Calculated properties

formula & symmetry & case & functional & remark & ²⁷Al nuclear quadrupole coupling constant (NQCC) [MHz] & atomic spin population (Voronoi partitioning) [electrons] \\
\hline
α-Al$_2$O$_3$ & - & pair made of Al-site Zr and O-site Cl, charge 0, spin 1, about C1 symmetry, nucleus: Al with 6 O at 1.82 to 2.00 Å, 3.72 Å from the atom with the most spin & PBEsol on HSE06 geometries & the ground state is unsure & -3.72 & 0.005 \\
wurtzite AlN & P6$_3$mc, #186 & pair made of Al-site Li and Al-site Ca, charge 0, spin 1/2, about C1 symmetry, nucleus: Al with 4 N at 1.84 to 1.96 Å, 2.79 Å from the atom with the most spin & DD-PBE0 on HSE06 geometries & - & 11.5 & 0.004 \\